Zr5Ru intermetallic in No. 123, Ti replacing Zr (TiZr) (site 3 of 3), 1 out of 20 by BEEF-vdW → substitutional energy 0.24 eV
beta-molybdenum disilicide, Pd replacing Si (PdSi), 1 out of 18 by r2SCAN+D3(BJ)-ATM → substitutional energy 1.12 eV
ordered Si2Se0.75S0.25 in No. 8 by HSE06 (remark: doubtful: it includes the strain energy of another functional's geometry) → alloy formation enthalpy from the Cmcm parent compounds Si2Se and Si2S -0.058 meV per atom
ordered Hf0.6Zr0.4S0.8Se1.2 in No. 8, 2D sheet, 1L by r2SCAN+D3(BJ) → computed minimum direct band gap 1.033 eV
BaAgBiS3 (barium silver bismuth sulfide) in No. 11, neutral Ba-on-Bi antisite (BaBi), 24-atom host supercell by r2SCAN (remark: doubtful) → M_tot per cell 0.319 Bohr magnetons, highest spin moment of any atom 0.056 Bohr magnetons
MnGaSn intermetallic in No. 139, (001) face, t_film = 12.2 Å by LDA (remark: doubtful: it includes the strain energy of another functional's geometry) → surface energy 1.10 J/m2
zinc-blende scandium mononitride by r2SCAN0 → computed band-gap energy 4.63 eV [experiment: ScN (Fm-3m): band gap 0.9 eV]
W2Cr in Cmcm, (001) surface, 4.3 Å film by LDA → workfunction 4.88 eV